DFT results

ZrGaSn (#63) by r2SCAN → average net Bader charge per Zr atom 1.33 e, average net Bader charge per Ga atom -0.87 e, average net Bader charge per Sn atom -0.46 e
Ni4Sn3Sb (Pmm2) by r2SCAN → volume 17.0 Å³/atom
Y2Mg2Ru (#139) by r2SCAN → average net Bader charge per Y atom 1.37 e, average net Bader charge per Mg atom -0.27 e, average net Bader charge per Ru atom -2.20 e
Sr3Ag8 (#71) by r2SCAN → imaginary part of the interband dielectric function at 3 eV 3.7, imaginary part of the interband dielectric function at 5 eV 3.6
K3LaBi2Te6 (#12) by r2SCAN+rVV10 → E_f -1.06 eV atom⁻¹
La2Rh3ZnGe4 (#115) by r2SCAN → imaginary part of the interband dielectric function at 3 eV 9.0, imaginary part of the interband dielectric function at 5 eV 7.8
CaCo2P2 (#139) by r2SCAN → imaginary part of the interband dielectric function at 0.5 eV 25, imaginary part of the interband dielectric function at 0.75 eV 23, imaginary part of the interband dielectric function at 1 eV 17, imaginary part of the interband dielectric function at 1.25 eV 13, imaginary part of the interband dielectric function at 1.5 eV 17, imaginary part of the interband dielectric function at 2 eV 15
La4SnAs2Se (#10) by r2SCAN+rVV10 → EFG tensor eigenvalue Vzz for Sn 6.62 ×10²¹ V/m², EFG asymmetry (Sn) 0.19, EFG tensor eigenvalue Vzz for Se -2.52 ×10²¹ V/m², EFG asymmetry (Se) 0.24